Ru(dmbd)(CO)3* → Ru(CO)3* + dmbd* on Ru(0001) at 3.8 CO per nm² precoverage, 1.59 nm² cell, dmbd: 2,3-dimethylbutadiene by harmonic transition-state theory on optB88-vdW//rev-vdW-DF2 (remark: the same calculation in rev-vdW-DF2 missed its lab check on clean surfaces' barriers; the barrier may be far too high, as the top wasn't joined to the reactant; no saddle, as the path falls straight to the products; may be too fast, as any rise to the separated fragments isn't counted) → log10 of the reactive sticking coefficient at 300 °C, neglecting site blocking by the layer 0.0
reaction Mo(CH2CHCH2)Cp(CO)2* → Mo(cyclo[CCHCHCHCH])(CH2CHCH2)(CO)2* + H* on Mo(110) precovered with 4.6 O per nm², simulation cell of 1.75 nm² in the surface plane by harmonic transition-state theory on optB88-vdW//rev-vdW-DF2 (remark: the same calculation in rev-vdW-DF2 missed its lab check on clean surfaces' barriers; the barrier may be too high, as the path starts above the reactants' lowest state; any barrier to entering the layer is left out; may be too fast, as any rise to the separated fragments isn't counted) → log10 of the reactive sticking coefficient at 300 °C, neglecting site blocking by the layer 0.0
formation of CH3CHI* and H* from CH3CH2I* on the Rh(111) slab with Cp preadsorbed at a surface density of 1.9 nm⁻², simulation cell of 1.57 nm² in the surface plane by harmonic transition-state theory on RPBE//rev-vdW-DF2 (remark: any barrier to entering the layer is left out; only an estimate, as no saddle converged; may be too fast, as any rise to the separated fragments isn't counted; a reactant or product has no intact minimum; further bonds break past the saddle) → log10 of the reactive sticking coefficient at 300 °C, neglecting site blocking by the layer -9.8
reaction AlH3(N(CH3)3)* → AlH3* + N(CH3)3* on Ir(111) precovered with 2.5 Me-amd per nm², 1.61 nm² cell, Me-amd: N,N'-dimethylacetamidinate by harmonic transition-state theory on rev-vdW-DF2 (remark: this method missed its lab check on clean surfaces' barriers; the barrier may be too high, as the path starts above the reactants' lowest state; may be too fast, as any rise to the separated fragments isn't counted) → log10 of the reactive sticking coefficient at 300 °C, neglecting site blocking by the layer 0.0